DFT results

Within r2SCAN meta-GGA, substitutional potassium on the calcium site (K_Ca) (site 1 of 3) in Ca₅P₈ (C2/m) (1 in 10) is found to have a substitution energy of 2.91 eV.
Within SOGGA, substitutional titanium on the scandium site (Ti_Sc) in YSc₂InN (P2/m) (1 in 12) (remark: doubtful: it includes the strain energy of another functional's geometry) is found to have a substitution energy of 0.77 eV.
Substitutional scandium on the yttrium site (Sc_Y) (8-fold site) in Y₅Ge₃ (P6₃/mcm) (1 in 20) was studied in PET-OMAD-S (machine-learned potential), where its substitution energy equals 0.04 eV.
Substitutional yttrium on the zirconium site (Y_Zr) (15-fold site) in Zr₃Pd₂Zn₇ (C2/m) (1 in 9) was studied in HSE06 hybrid DFT, where its substitution energy equals -0.22 eV.